Computed values

r2SCAN+rVV10 predicts that initially bare Ta(110), after adsorbing 13.0 O per nm² (0.92 nm² cell) (remark: from a provisional projection) has a ⟨ICOHP⟩ of intact Ta–Ta back bonds, before modification, surface Ta sites taking up 2 added O of -2.38 eV and a mean ICOHP of the intact Ta–Ta back bonds after modification, for surface Ta bonded to 2 added O of -1.90 eV.